[DFT-PBEsol] α-cristobalite SiO2(101) with 4.9 single silanols per nm², band of the O-H stretch of hydrogen-bonded OH bonded to Si (mixed with the O-H stretch of hydrogen-bonded OH bonded to Ge; the lower in wavenumber of 2 such; one mode per cell) at the reacting site before the step Ge-O-H* + HfCl4 → Ge-O-HfCl3* + HCl (earlier: GeCl4 binds at O-H and loses Cl as HCl, then H2O replaces the grafted group's Cl with OH, releasing HCl (three times)), 1.6 nm² cell (remark: not checked against measurements): infrared intensity (per cell, field normal to the surface) = 150 km/mol